DFT results

Ga on Si's site near the interface of SiO2 on the polar faces of GaN, 5.7 Å into the amorphous SiO2 from interface 2, the N face, (000-1), of GaN against SiO2, at a site bonded to 4 O, Fermi level at the VBM of GaN, against α-Ga and Si / DFT-r2SCAN (remark: one site in one model; not checked against measurements) / formation energy, charge state 0 5.62 eV / formation energy, charge state -1 5.81 eV
gas-phase ligand-exchange reaction WO(CH3)2F2 + Al(CH3)3 → WO(CH3)3F + Al(CH3)2F / PW6B95-D3(BJ)//ωB97X-D3(BJ) (remark: not checked against measurements) / relative enthalpy ΔH of the singlet TS in step 2 of 2 at 298 K (separated reactants as zero) -77.6 kJ/mol
Bi1 Sb1 Te3 (P2/m), titanium at the bismuth position (Ti_Bi), ordered alloy, elemental reference states for all atomic chemical potentials / r2SCAN+rVV10 with HSE06 band edges (remark: an unsure finite-size correction; not checked against measurements) / defect formation energy E^f for a mid-gap Fermi level -1.16 eV / lowest-formation-energy charge state at midgap 1 e
gas-phase silylation ScCp2Cl + SiH4 → Sc(SiH3)CpCl + CpH / PBE0-D3(BJ)//ωB97X-D3(BJ) (remark: not checked against measurements) / ΔH_rxn at 298 K 206.6 kJ/mol
an O vacancy in amorphous In-Ga-Zn oxide (In:Ga:Zn = 4:1:1) / DD-PBE0 (remark: a learned potential made the glass; not checked against measurements) / sample-to-sample standard deviation of the long-range migration barrier out of the deepest site, charge state +2 0.18 eV
amorphous In-Ga-Zn oxide (In:Ga:Zn = 10:1:1), In atom (bonded to 5 O; 3.35 Å from the defect) at an O vacancy holding two H (charge +2; as one H on metal and a hydroxyl; the missing O was bonded to 2 Ga and 1 Zn; nearest metals Ga at 1.8 Å, Zn at 1.9 Å, Ga at 2.8 Å, Ga at 3.2 Å and In at 3.5 Å) / DFT-r2SCAN (remark: such values missed their lab check, which had only other elements; a learned potential made the glass) / quadrupole coupling constant C_Q of ¹¹⁵In 257 MHz / electric field gradient asymmetry parameter 0.55
the aqueous reaction Si(CH3)2(OSiH3)(C(CH3)3) + H3PO4 → Si(CH3)2(C(CH3)3)(OP(O)(OH)2) + SiH3(OH), undissociated molecules at 1 mol/L in pure water, no explicit solvent / r2SCAN-D4/SMD//B3LYP-D4 (remark: checked against only a few measurements) / Gibbs free energy change for the reaction at 25 °C -0.3 kJ/mol
hydroxylated monoclinic ZrO2(-111), with 4.5 bridging OH per nm², surface O atom (bonded to Zr, and to Zr of the adsorbate; accepting an H bond from O; 0.5 Å above the adsorbate-free surface's top heavy atom) beside the adsorbed product of the step O-H* + O-Zr(C5H5)(NMe2)2* → (O)2Zr(C5H5)(NMe2)* + HNMe2 (earlier: ZrCp(NMe2)3 binds at O-H and loses NMe2 as HNMe2), coverage 0.75 per nm² / HSE06 ΔSCF on r2SCAN+rVV10 geometries (remark: its lab check passed, but had no case like this; the product may have lower forms) / E_B(O 1s) (adsorbate-free surface E_vac = 0, calibrated to one experimental line) 533.64 eV / ΔBE(O 1s) vs. the substrate peak -0.99 eV
interstitial H atom close to the interface of amorphous HfO2 with single-layer WSe2, depth 0.3 Å in 1L-WSe2 (from interface 1), 1 O neighbours at q = +1, 1 Hf neighbours at q = -1 / HSE06+D3(BJ) (remark: one site in one model; this method missed its lab check) / effective Hubbard correlation energy U of the defect at charge 0 -3.20 eV
α-Al2O3, rhenium at the aluminum position (Re_Al), total spin moment of 1 μB in the +3 charge state and 2 μB in the +2 charge state / DFT-HSE06 (remark: such values missed their lab check) / free-to-bound emission linewidth at 0 K (electron capture in charge state +3) 0.73 eV
F-saturated diamond(100)-(2×1) dimer rows, one F per dimer atom, etch step (*C)2(*CF)CF + F(g) → (*C)(*CF)CF2 + *C• (F• breaking the C-C back bond), 1.01 nm² surface cell / transition-state theory on RPBE//r2SCAN+rVV10 (remark: r2SCAN+rVV10 missed its lab check on barriers; semilocal DFT tends to lower or remove radicals' barriers) / log10 of the rate of passing over the activation barrier in s⁻¹ per available site, gas reactant at 1 Torr, 25 °C -52.2 / log10 of the rate of passing over the activation barrier in s⁻¹ per available site, gas reactant at 1 Torr, 250 °C -28.3 / log10 of the rate of passing over the activation barrier in s⁻¹ per available site, gas reactant at 1 Torr, 600 °C -15.5
beta-Ga2O3 (C2/m), lithium at the gallium position adjacent to interstitial hydrogen (Li_Ga–H_i), gallium site having 4 oxygen neighbours, mean distance 1.84 Å, excess of spin-up over spin-down worth 1 μB at charge 0 and 0 μB at charge -1 / DFT-r2SCAN (remark: the host also self-traps holes; from an extrapolated curve; such barriers missed their lab check, and real ones can be far lower) / classical thermal barrier for hole capture from the 1D configuration-coordinate model, starting charge state -1 0.00 eV / hole capture barrier from Marcus theory (initial charge state -1) 0.02 eV